Simulation summary

## RbZnAlF6 [Pnma]
DD-RSH-CAM with spin-orbit coupling results
theoretical bandgap energy: 12.4 eV

## Hf$_9$Si$_8$N$_{16}$ [P$\bar{3}$1m, no. 162]
r2SCAN meta-GGA results
theoretical bandgap energy: 0.0 eV